Calculated properties

With RPBE ΔSCF on r2SCAN+rVV10 geometries, we obtain for a C atom (in C9H9O3Ru; bonded to 2 H and C, and to Ru of the surface) of the adsorbed product of the step Ru(dmbd)(CO)3 → C9H9O3Ru* + H* (Ru(dmbd)(CO)3 dissociates at a C-H bond of one of the diene's methyls; dmbd = 2,3-dimethylbutadiene) on bare Ru(0001) surface (coverage 0.99 per nm²) (remark: its lab check passed, but had no case like this; the product may have lower forms) a C 1s core-level binding energy (CLBE, Fermi-level reference, aligned to one measured peak) of 283.59 eV.

With HSE06 ΔSCF on r2SCAN+rVV10 geometries, we obtain for a C atom (in C4H11OSi; bonded to 3 H and C) of the adsorbed product of the step O-H* + SiMe3(OEt) → O-SiMe2(OEt)* + CH4 on amorphous SiO2 with 4.1 OH per nm² (coverage 0.69 per nm²) (remark: its lab check passed, but had no case like this; one small patch, and a learned potential made the glass; the surface is metastable, as it has a lower form; the product may have lower forms) a C 1s binding energy (referenced to the vacuum level of the adsorbate-free surface, calibrated to one measured line) of 290.45 eV.